## LaO₂H (space group P2₁3)
a learned potential, Reuss's bound at 300 K, on a structure that the potential relaxed and DFT didn't results
Reuss-averaged bulk modulus BR at room temperature (ML potential): 104.8 GPa

## Rh₃PtP₂ (space group P-4m2)
phonons alone in r2SCAN, at 300 K results
electron MFP at room temperature from r²SCAN: 36.4 nm

## CsIF₆ (space group R-3)
r2SCAN+rVV10 results
net spin moment: 0.0 Bohr magnetons per atom

## half-Heusler LiZnP
DFT-HSE06 results
calculated energy gap: 1.9 eV
lab value: band gap = 2.04 eV (half-Heusler)

## Ba3Ga3VSi2O14 (space group P321)
DFT-r2SCAN results
mean atomic volume: 14 Å³ per atom

## NaSb₃F₁₀ (space group P6₃)
G0W0 from r2SCAN (with r2SCAN's spin-orbit coupling added) results
calculated Eg^dir (G0W0+SOC): 8.19 eV
calculated offset of the smallest direct gap above the band gap in G0W0 with SOC: 0.00 eV

## Ca2Pb (space group P63/mmc)
r2SCAN+rVV10 results
spectral bandwidth of optical hyperbolicity: 0.00 eV
C* (CIE L*C*h): 8
lightness L*: 82
a* value: -6
b* component in CIE L*a*b* color space: 5
smallest principal value of ħω_p: 1.48 eV

## CdGeS₃ (space group I-42d)
DFT-r2SCAN results
formation energy per atom: -0.5 eV/atom

## NbOBr₂ (space group C2)
r2SCAN+rVV10 results
average electron effective mass: 1.01 m_e

## HoNb₂₁O₅₄ (space group P2)
DFT-HSE06 results
remark: 4f levels left out
calculated lowest direct bandgap: 3.53 eV

## Sn₃O₂F₂ (space group P-42₁c)
DFT-HSE06 results
calculated energy gap: 3.6 eV

## LaYTe (space group I4/mmm)
DFT-PBE results
mean atomic volume: 29 Å³ per atom

## ThAs (space group Fm-3m)
DFT-r2SCAN results
bulk resistivity at room temperature: 17 micro-ohm cm

## Li4BaAl (space group R-3m)
DFT-PBEsol results
crystal density: 2.12 g cm⁻³
DOS at the Fermi level: 0.49 per eV per atom

## Hg2SbF7 (space group C2/m)
r2SCAN+D4 results
formation energy per atom: -2.1 eV/atom

## Pb2TeSe (space group R-3m)
HSE06+D3 results
mean atomic volume: 30 Å³ per atom

## RbBaAs (space group P6₃/mmc)
a calculation of effective masses (r2SCAN on HSE06+D3's structure, without spin-orbit coupling) results
average effective mass of holes: 0.26 m_e
electron effective mass for density of states calculations: 0.52 m_e
effective electron mass mn* in the direction of lowest mass: 0.24 m_e
electron effective mass in the heaviest direction: 0.40 m_e
energy separation to the next conduction band at the CBM: 0.41 eV
hole DOS mass: 0.29 m_e

## TlCuMgTe₂ (space group I-4m2)
DFT-HSE06 results
calculated energy gap: 1.3 eV

## AuPO3 (space group C2221)
PBEsol, on the structure from vdW-DF3-opt2, of the electrons alone results
refractive index calculated with the PBEsol functional: 1.867
Δn (PBEsol): 0.170

## MgF₂ (space group I4₁/amd)
DFT-r2SCAN results
crystal density: 2.88 g cm⁻³
formation energy with respect to competing phases: 41 meV atom⁻¹
atomisation energy per atom: 4.95 eV/atom
lab value: MgF2 (P42/mnm): cohesive energy = 363.7 kcal/mol (298 K); MgF2 (sellaite, P42/mnm): density = 3.18 g/cm³

## Ni₃Ga₄Si₃ (space group Im-3m)
PBEsol, quasi-harmonic to first order results
PBEsol coefficient of linear thermal expansion (CLTE) at room temperature, averaged over the three axes: 13.9 ppm/K
DFT-PBEsol average linear TEC in the range 300–1000 K: 14.8 ppm/K
mode-averaged Grüneisen parameter at room temperature calculated with the PBEsol functional: 1.86
thermal pressure coefficient αK_T at room temperature (PBEsol): 5.22 MPa/K

## UV₂O₈ (space group C2/m)
r2SCAN+rVV10 results
remark: without LO-TO splitting
top zone-centre optical mode: 1067 cm⁻¹

## Y₂C electride
DFT-r2SCAN results
CIELAB a* − b*: -6

## K₂ZrGeSe₄ (space group I-42m)
DFT-r2SCAN results
crystal density: 3.89 g cm⁻³
formation energy with respect to competing phases: 116 meV atom⁻¹
atomisation energy per atom: 3.84 eV/atom